Calculated properties

ilmenite-type zinc metastannate (R-3), zinc-site cobalt (CoZn), 25% Co
functional: HSE06
a-axis length: 5.293 Å
c-axis lattice parameter: 14.11 Å
mean dopant–neighbour distance over the 6 closest atoms: 2.157 Å
volume change per atom: -0.085 %

Li<sub>2</sub>KSbSe<sub>4</sub> (I-42m)
functional: r2SCAN
a-axis length: 7.053 Å
c-axis lattice parameter: 8.840 Å

Ga<sub>9</sub>AgY<sub>2</sub> (P4/mmm)
functional: PBEsol
a-axis length: 4.191 Å
c-axis lattice parameter: 12.41 Å

PtSnO<sub>4</sub> (P2/m), tin-site bismuth (BiSn), 1 in 4
functional: r2SCAN
a-axis length: 4.667 Å
b lattice parameter: 3.233 Å
c-axis lattice parameter: 4.719 Å
mean dopant–neighbour distance over the 6 closest atoms: 2.165 Å
volume change per atom: 3.275 %

lanthanum fluoride sulfide (LaSF) (P-6m2), fluorine-site chlorine (ClF), 1 in 18
functional: r2SCAN
a-axis length: 4.170 Å
c-axis lattice parameter: 4.032 Å
mean dopant–neighbour distance over the 3 closest atoms: 2.662 Å
volume change per atom: 1.629 %

MoW<sub>5</sub>Ta<sub>2</sub>N<sub>8</sub> (P1)
functional: r2SCAN
a-axis length: 2.877 Å
b lattice parameter: 6.427 Å
c-axis lattice parameter: 9.563 Å

strontium stannate (SrSnO<sub>3</sub>) (Imma), oxygen-site phosphorus (PO) (4-fold site), 4.17% P
functional: r2SCAN
a-axis length: 5.796 Å
b lattice parameter: 8.094 Å
c-axis lattice parameter: 5.873 Å
mean dopant–neighbour distance over the 2 closest atoms: 2.364 Å
volume change per atom: 3.823 %

SrCoSi (P4/nmm)
functional: r2SCAN
a-axis length: 3.892 Å
c-axis lattice parameter: 9.063 Å

GaTa<sub>2</sub>C MAX phase, carbon-site germanium (GeC), 1 in 8
functional: r2SCAN
a-axis length: 3.160 Å
c-axis lattice parameter: 13.58 Å
mean dopant–neighbour distance over the 6 closest atoms: 2.390 Å
volume change per atom: 3.650 %

iron distannide (FeSn<sub>2</sub>) (Fmmm)
functional: r2SCAN
a-axis length: 5.322 Å
b lattice parameter: 9.298 Å
c-axis lattice parameter: 9.326 Å

InAl2BP4 (R3m), Sn substituting for Al (site 1 of 2), 1 in 8
functional: r2SCAN
a-axis length: 3.810 Å
c-axis lattice parameter: 37.95 Å
mean dopant–neighbour distance over the 4 closest atoms: 2.494 Å
volume change per atom: 1.440 %

Y3AlN (Pm-3m), Pb substituting for Al, 1 in 7
functional: r2SCAN
a-axis length: 4.774 Å
mean dopant–neighbour distance over the 12 closest atoms: 3.412 Å
volume change per atom: 0.303 %

Zn<sub>5</sub>Cd<sub>3</sub>S<sub>5</sub>Se<sub>3</sub> (Pm), zinc-site bismuth (BiZn) (site 3 of 5), 1 in 10
functional: r2SCAN
a-axis length: 7.045 Å
b lattice parameter: 4.063 Å
c-axis lattice parameter: 13.45 Å
mean dopant–neighbour distance over the 4 closest atoms: 2.791 Å
volume change per atom: 3.748 %

hexagonal chromium disilicide, silicon-site platinum (PtSi), 1 in 18
functional: r2SCAN
a-axis length: 4.430 Å
c-axis lattice parameter: 6.289 Å
mean dopant–neighbour distance over the 10 closest atoms: 2.552 Å
volume change per atom: 2.478 %

rock-salt lead(II) selenide (Fm-3m), lead-site yttrium (YPb), 1 in 16
functional: r2SCAN
a-axis length: 6.165 Å
mean dopant–neighbour distance over the 6 closest atoms: 2.928 Å
volume change per atom: -0.596 %

ZnAl2Se4 (I-42m)
functional: HSE06
a-axis length: 5.443 Å
c-axis lattice parameter: 11.37 Å
calculated density: 4.291 g/cm3
mean nearest-neighbour distance: 2.415 Å
minimum atomic pair distance r<sub>min</sub>: 2.406 Å
lab value: ZnAl2Se4 (I-4): density = 4.37 g/cm³ (direct experimental density, not x-ray)